DFT results

Mo(321) slab with an OH adsorbate layer, A = 1.11 nm² by rev-vdW-DF2 (remark: at best metastable in rev-vdW-DF2) => average formation energy per adsorbate at a coverage of 16.2 nm⁻², relative to gas-phase H2O and H2 -1.25 eV
sinoite (disilicon dinitride oxide), H_i–V_O complex, charge -2, spin 1/2, about C1 symmetry, nucleus: Si with 1 H at 1.56 Å, 3 N at 1.89 to 2.03 Å and 1 Si at 2.29 Å, with the most spin by DD-PBE0 on HSE06 geometries => net unpaired spin inside the atomic Voronoi polyhedron 0.317 electrons